First-principles data

When rhombohedral VCu₃SeS₃ (space group R3m, #160) is calculated with LDA (remark: doubtful: it includes the strain energy of another functional's geometry), the mixing energy relative to Cu₃VSe₄ and Cu₃VS₄ in the P4̄3m structure is -2.984 meV per atom.